First-principles data

According to MACE-MPA-0 (machine-learned potential), a neutral Pt vacancy in Pt2Cu3 in P42/m (40-atom cell, Cu-rich) has an E_f of 0.98 eV.

According to HSE06+D3(BJ), an ultrathin sheet of Ta3WSe8 in Cm (1-layer) has a workfunction of 5.49 eV.

At the BEEF-vdW level, NaScAsPO7 in P1 (remark: doubtful: it includes the strain energy of another functional's geometry) shows a ΔH_mix relative to NaScAs2O7 (C2) and NaScP2O7 (C2) of 2.936 meV atom⁻¹.

At the LDA level, YSc4AlN6 in C2/m (remark: doubtful: the gap is so narrow that the bands may be crossed or inverted) shows a calculated energy gap of 0.12 eV.

At the LDA level, a Cu(In)^0 center (10-fold site) in CuIn2 in I4_1/acd (24-atom simulation cell) shows a density of states within about 0.4 eV of the Fermi energy of 0.323 states/eV per atom.

According to r²SCAN, Al7P4As3 in R3 has a calculated energy gap of 1.84 eV.

According to r²SCAN+rVV10, Hf2ZrS4Se2 in Cm has a calculated lowest direct band-gap energy E_dir of 1.253 eV.

At the LDA level, a (10-10) thin film of Mg5Bi (~8 Å slab cut parallel to the {11-20} planes of the hexagonal parent structure) shows a workfunction of 3.58 eV.

According to GGA-PBEsol, the (110) surface of MnNiSn in F-43m (10.2 Å film) has a density of states within about 0.2 eV of the Fermi energy of 0.588 states/eV per atom and a max. atomic spin moment ms of 3.738 μ_B.

At the HSE level, OsRuP4(110) in P2/m (12.6-Å-thick slab) shows a calculated energy gap of 0.00 eV.

At the HSE level, a Si(Al) center in AgAl4 in C2/m (1-in-24 replacement) (remark: doubtful: it includes the strain energy of another functional's geometry) shows a substitution energy E_sub of 0.69 eV.

According to HSE03, the (010) surface of Mg2C3 in C2/m (14.0 Å film) has a calculated lowest direct band-gap energy E_dir of 2.446 eV.

According to GGA-PBEsol, RuB(010) in Immm (12.3-Å-thick slab) has a surface energy σ of 3.37 J m-2.

According to r²SCAN, ScNbSi(100) in P4/nmm (7.7-Å-thick slab) has a density of states within about 0.2 eV of the Fermi energy of 1.075 states/eV per atom.

According to GGA-PBEsol, Hf4ZrC2N3 in C2/m has a frequency of the lowest Γ-point optical mode (negative values denote imaginary frequencies) of 119.4 1/cm.

At the GGA-PBEsol level, the (0001) surface of Pt3Pd2Zn4 in P-3m1 (8.0 Å film) (remark: doubtful) shows a density of states within about 0.2 eV of the Fermi energy of 0.285 states/eV per atom.